First-principles data

According to PBE, Pb_Li (3-fold site) in rhombohedral Li2HfWO6 (R3, no. 146) (1 out of 8) has a ΔE_sub of 4.20 eV.